In-Zn-O in the amorphous phase (In:Zn at. ratio 1:5), O atom (bonded to 1 In and 3 Zn; 2.96 Å from the defect) at an O vacancy with one H 4.0 Å away (charge -1; as H on metal; the missing O was bonded to 4 Zn; the metals nearest to the vacant site are In at 1.9 Å, Zn at 2.0 Å, Zn at 2.0 Å, Zn at 2.0 Å and In at 3.2 Å)
functional: r2SCAN meta-GGA
remark: not checked against measurements; a learned potential made the glass; it may ionize in a larger cell; metals trap two of the electrons, and in HSE06 such forms are almost never as stable as charge +1; without the cell's charged background, about 0.2 eV higher per unit of positive charge; with the core hole its sign may differ
initial-state chemical shift of the O 1s binding energy from its mean in the defect-free film: -0.04 eV
change in the atom's initial-state O 1s binding energy on introducing the defect: -0.25 eV